{"formula": "zirconium nitride fluoride", "sg": "F4̄3m", "case": "+1% axial strain along [001] at fixed cross-section", "xc": "PBEsol", "E(ε) − E(0) [meV per atom]": 1.308, "tension-positive uniaxial stress [GPa]": 4.293}
{"formula": "Al1 Ni3 Zn2", "sg": "P4/mmm", "case": "uniaxial strain ε = +1.2% along [110]", "xc": "PET-OMAD-S (machine-learned potential)", "E(ε) − E(0) [meV per atom]": 0.368, "tension-positive uniaxial stress [GPa]": 0.751}
{"formula": "ordered Sc₀.₆Al₀.₄N", "sg": "C2/m", "case": "-3% biaxial strain parallel to (100)", "xc": "PET-OMAD-S (machine-learned potential)", "E(ε) − E(0) [meV per atom]": 28.53, "⟨σ_∥⟩ (tension positive) [GPa]": -15.82}
{"formula": "corundum vanadium(III) oxide", "sg": "R3̄c", "case": "+1.5% biaxial strain parallel to (0001)", "xc": "SevenNet-0 (machine-learned potential)", "remark": "doubtful: it relaxed to a cell whose proportions differ from the given one's by over 8%", "E(ε) − E(0) [meV per atom]": 3.221, "⟨σ_∥⟩ (tension positive) [GPa]": 3.230}
{"formula": "C1 Si3", "sg": "R3m", "case": "-1.2% biaxial strain parallel to (0001)", "xc": "PBE", "remark": "doubtful", "E(ε) − E(0) [meV per atom]": 1.548}
{"formula": "Nb1 W3", "sg": "P4/mmm", "case": "shear strain of +1.5% between the [100] and [001] directions", "xc": "PET-OMAD-S (machine-learned potential)", "E(ε) − E(0) [meV per atom]": 1.084, "tangential stress [GPa]": 1.445}
{"formula": "lithium hydride", "sg": "Fm3̄m", "case": "(001) plane strained biaxially by +2%, remaining dimensions unchanged", "xc": "MACE-MPA-0 (machine-learned potential)", "E(ε) − E(0) [meV per atom]": 1.936, "⟨σ_∥⟩ (tension positive) [GPa]": 1.837}
{"formula": "ordered Hf₀.₅Zr₀.₅NbO₄", "sg": "P2/m", "case": "uniaxial strain ε = +0.8% along [001]", "xc": "PBE", "E(ε) − E(0) [meV per atom]": 0.222, "tension-positive uniaxial stress [GPa]": 1.225}